Computed values

compound  space group  theory  result
RbKAs2P  Fmmm  r²SCAN+rVV10  electron DOS effective mass 0.70 m_0; Nc at 300 K 1.5e+19 per cm³; energy separation between the two lowest conduction bands 0.33 eV; hole effective mass mh* 0.74 m_0; mdh* 0.88 m_0; NV (300 K) 2.1e+19 per cm³
C16H16FN3O4  P-1  r²SCAN+rVV10  electron DOS effective mass 6.9 m_0; Nc at 300 K 4.5e+20 per cm³; energy separation between the two lowest conduction bands 0.18 eV; hole effective mass mh* 8.0 m_0; mdh* 6.5 m_0; NV (300 K) 4.2e+20 per cm³
Cl6Cs2NaPu  I4/m  r²SCAN+rVV10  electron DOS effective mass 16 m_0; Nc at 300 K 1.6e+21 per cm³; spacing of the two lowest conduction bands in the spin channel of the CBM 0.00 eV; spin splitting between the conduction band edges 1.65 eV; mdh* 25 m_0; NV (300 K) 3e+21 per cm³
BaNpO6Pd  P-31c  r2SCAN  electron DOS effective mass 5.9 m_0; Nc at 300 K 3.6e+20 per cm³; spacing of the two lowest conduction bands in the spin channel of the CBM 0.00 eV; spin splitting between the conduction band edges 0.06 eV; mdh* 34 m_0; NV (300 K) 5.1e+21 per cm³
Li3SmY2Se6  C2/m  r2SCAN  electron DOS effective mass 1.2 m_0; Nc at 300 K 3.2e+19 per cm³; energy separation between the two lowest conduction bands 0.53 eV; hole effective mass mh* 0.77 m_0; mdh* 2.0 m_0; NV (300 K) 7e+19 per cm³
Cl6KTlU  P-31c  r²SCAN+U  electron DOS effective mass 15 m_0; Nc at 300 K 1.4e+21 per cm³; spacing of the two lowest conduction bands in the spin channel of the CBM 0.00 eV; spin splitting between the conduction band edges 0.93 eV; hole effective mass mh* 13 m_0; mdh* 5.8 m_0
BiGaO4Sr  Cmcm  r2SCAN  electron DOS effective mass 0.85 m_0; Nc at 300 K 2e+19 per cm³; energy separation between the two lowest conduction bands 0.45 eV; hole effective mass mh* 0.72 m_0; mdh* 2.6 m_0; NV (300 K) 1e+20 per cm³
Nb2Se9  C2/c  r²SCAN+rVV10  electron DOS effective mass 1.9 m_0; Nc at 300 K 6.7e+19 per cm³; energy separation between the two lowest conduction bands 0.00 eV; hole effective mass mh* 3.8 m_0; mdh* 4.7 m_0; NV (300 K) 2.6e+20 per cm³
LaZn3As3  P63/m  r²SCAN+rVV10  electron DOS effective mass 1.7 m_0; Nc at 300 K 5.8e+19 per cm³; energy separation between the two lowest conduction bands 0.04 eV; hole effective mass mh* 0.27 m_0; mdh* 0.33 m_0; NV (300 K) 4.8e+18 per cm³
C3H8ClNO4  P21/c  r²SCAN+rVV10  electron DOS effective mass 1.3 m_0; Nc at 300 K 3.8e+19 per cm³; energy separation between the two lowest conduction bands 0.37 eV; hole effective mass mh* 9.4 m_0; mdh* 13 m_0; NV (300 K) 1.2e+21 per cm³
Br6Hg2TlU  Fm-3m  r²SCAN+U  electron DOS effective mass 15 m_0; Nc at 300 K 1.4e+21 per cm³; spacing of the two lowest conduction bands in the spin channel of the CBM 0.00 eV; hole effective mass mh* 3.3 m_0; mdh* 7.0 m_0; NV (300 K) 4.6e+20 per cm³
F22Sr5Zr3  P21212  r2SCAN  electron DOS effective mass 21 m_0; Nc at 300 K 2.4e+21 per cm³; energy separation between the two lowest conduction bands 0.00 eV; hole effective mass mh* 24 m_0; mdh* 15 m_0; NV (300 K) 1.4e+21 per cm³
Rb4SnSiSe6  P1  r²SCAN+rVV10  electron DOS effective mass 1.5 m_0; Nc at 300 K 4.7e+19 per cm³; energy separation between the two lowest conduction bands 0.66 eV; hole effective mass mh* 5.4 m_0; mdh* 5.8 m_0; NV (300 K) 3.5e+20 per cm³
F12K2Ni3Pd  R-3m  r²SCAN+U  electron DOS effective mass 13 m_0; Nc at 300 K 1.2e+21 per cm³; spacing of the two lowest conduction bands in the spin channel of the CBM 0.00 eV; spin splitting between the conduction band edges 0.02 eV; hole effective mass mh* 2.9 m_0; mdh* 2.9 m_0
FrNa5P2  Immm  r²SCAN+rVV10  electron DOS effective mass 0.12 m_0; Nc at 300 K 1e+18 per cm³; energy separation between the two lowest conduction bands 1.71 eV; hole effective mass mh* 1.4 m_0; mdh* 3.8 m_0; NV (300 K) 1.9e+20 per cm³
BrH2Y  P-3m1  r²SCAN+rVV10  electron DOS effective mass 2.2 m_0; Nc at 300 K 8e+19 per cm³; energy separation between the two lowest conduction bands 0.47 eV; hole effective mass mh* 0.29 m_0; mdh* 0.70 m_0; NV (300 K) 1.5e+19 per cm³
HfBr2Cl6  C2/c  r²SCAN+rVV10  electron DOS effective mass 9.5 m_0; Nc at 300 K 7.3e+20 per cm³; energy separation between the two lowest conduction bands 0.00 eV; hole effective mass mh* 4.8 m_0; mdh* 4.7 m_0; NV (300 K) 2.5e+20 per cm³
C8H12O6P2  P21/c  r²SCAN+rVV10  electron DOS effective mass 4.8 m_0; Nc at 300 K 2.6e+20 per cm³; energy separation between the two lowest conduction bands 0.00 eV; hole effective mass mh* 17 m_0; mdh* 21 m_0; NV (300 K) 2.5e+21 per cm³
CsK2O4Re  I-4  r2SCAN  electron DOS effective mass 14 m_0; Nc at 300 K 1.2e+21 per cm³; energy separation between the two lowest conduction bands 0.05 eV; hole effective mass mh* 9.6 m_0; mdh* 12 m_0; NV (300 K) 1e+21 per cm³
Cs3Na2NpS6  C2/m  r²SCAN+rVV10  electron DOS effective mass 33 m_0; Nc at 300 K 4.8e+21 per cm³; energy separation between the two lowest conduction bands 0.35 eV; hole effective mass mh* 1.9 m_0; mdh* 2.8 m_0; NV (300 K) 1.2e+20 per cm³
Br6K3Pa  P21/c  r²SCAN+rVV10  electron DOS effective mass 0.79 m_0; Nc at 300 K 1.8e+19 per cm³; spacing of the two lowest conduction bands in the spin channel of the CBM 0.01 eV; spin splitting between the conduction band edges 0.08 eV; mdh* 21 m_0; NV (300 K) 2.5e+21 per cm³
AgSe3ThTl  Cmcm  r²SCAN+rVV10  electron DOS effective mass 0.83 m_0; Nc at 300 K 1.9e+19 per cm³; energy separation between the two lowest conduction bands 0.19 eV; hole effective mass mh* 1.6 m_0; mdh* 2.5 m_0; NV (300 K) 9.8e+19 per cm³
C2MnNa2O6  R-3  r²SCAN+U  electron DOS effective mass 1.0 m_0; Nc at 300 K 2.6e+19 per cm³; spacing of the two lowest conduction bands in the spin channel of the CBM 0.53 eV; hole effective mass mh* 4.4 m_0; mdh* 6.6 m_0; NV (300 K) 4.3e+20 per cm³
Bi2CoHf2Rh  Pm  r2SCAN  electron DOS effective mass 1.5 m_0; Nc at 300 K 4.7e+19 per cm³; energy separation between the two lowest conduction bands 0.02 eV; hole effective mass mh* 0.61 m_0; mdh* 0.96 m_0; NV (300 K) 2.4e+19 per cm³
Br4F2K2U  C2/m  r²SCAN+U  electron DOS effective mass 21 m_0; Nc at 300 K 2.4e+21 per cm³; spacing of the two lowest conduction bands in the spin channel of the CBM 0.00 eV; spin splitting between the conduction band edges 0.64 eV; hole effective mass mh* 3.8 m_0; mdh* 2.1 m_0
K2Ca3F8  C2/m  r2SCAN  electron DOS effective mass 0.65 m_0; Nc at 300 K 1.3e+19 per cm³; energy separation between the two lowest conduction bands 2.24 eV; hole effective mass mh* 25 m_0; mdh* 25 m_0; NV (300 K) 3.2e+21 per cm³
K2Ag2ZrSe4  C222  r²SCAN+rVV10  electron DOS effective mass 0.42 m_0; Nc at 300 K 6.8e+18 per cm³; energy separation between the two lowest conduction bands 0.66 eV; hole effective mass mh* 0.97 m_0; mdh* 1.1 m_0; NV (300 K) 3e+19 per cm³
Pr2Rb3S6Tb  C2/m  r²SCAN+rVV10  electron DOS effective mass 1.3 m_0; Nc at 300 K 3.9e+19 per cm³; energy separation between the two lowest conduction bands 0.36 eV; hole effective mass mh* 0.94 m_0; mdh* 1.8 m_0; NV (300 K) 6.1e+19 per cm³
La4MgSi3O13  P63  r2SCAN  electron DOS effective mass 0.93 m_0; Nc at 300 K 2.2e+19 per cm³; energy separation between the two lowest conduction bands 0.21 eV; hole effective mass mh* 6.2 m_0; mdh* 9.1 m_0; NV (300 K) 6.9e+20 per cm³
AlLi2S4Sc  Imma  r2SCAN  electron DOS effective mass 0.89 m_0; Nc at 300 K 2.1e+19 per cm³; energy separation between the two lowest conduction bands 0.01 eV; hole effective mass mh* 0.93 m_0; mdh* 1.7 m_0; NV (300 K) 5.8e+19 per cm³
ClO4SeY  C2/m  r2SCAN  electron DOS effective mass 3.3 m_0; Nc at 300 K 1.5e+20 per cm³; energy separation between the two lowest conduction bands 0.50 eV; hole effective mass mh* 1.5 m_0; mdh* 8.4 m_0; NV (300 K) 6.1e+20 per cm³
tetragonal lithium manganese(III) oxide  I41/amd  r²SCAN+U  electron DOS effective mass 4.4 m_0; Nc at 300 K 2.3e+20 per cm³; spacing of the two lowest conduction bands in the spin channel of the CBM 0.03 eV; hole effective mass mh* 2.6 m_0; mdh* 3.8 m_0; NV (300 K) 1.9e+20 per cm³